First-principles data

- CdGe2MgP4 (I-4, no. 82), temperature: 600, bands: hse06, doping: 19: r2SCAN's bands fitted to HSE06's (with spin-orbit coupling) band gap (+) or band overlap (−) of the band structure used, in HSE06 with SOC 2.13 eV
- Al2SbP (I-42d): Boltzmann equation in r2SCAN+rVV10 fraction of the phonon thermal conductivity carried by interband tunneling at 300 K (r2SCAN BTE) 0.40 %, r2SCAN Boltzmann-transport lattice thermal conductivity anisotropy (highest/lowest direction) at 300 K 1.08, 300 K lattice thermal conductivity (LTC) in the lowest-κ direction from r2SCAN Boltzmann transport calculations 30.09 W/m·K, mean fractional phonon linewidth at T = 300 K from r²SCAN Boltzmann transport calculations 0.41 %, average lattice thermal conductivity at 300 K from the Boltzmann transport equation with r2SCAN 31.79 W/m·K
- wurtzite ZnSe (P63mc): ensemble Monte Carlo (on r2SCAN's valleys corrected by HSE06) percentage fall in electron velocity from its maximum on doubling the field 33 %, maximum electron drift velocity 1.81 10⁷ cm/s, E-field to attain 90% of max. electron velocity 22 kV/cm, longitudinal electron mobility (∥ E, Monte Carlo) 890 cm2/V·s, electric field at peak electron drift velocity 29 kV/cm, electron ⟨E⟩ at 100 kV/cm 1.122 eV
- antifluorite rubidium(I) oxide: DFT-HSE06 computed smallest direct band-gap energy Eg,dir 3.50 eV, computed SOC-corrected band gap 2.77 eV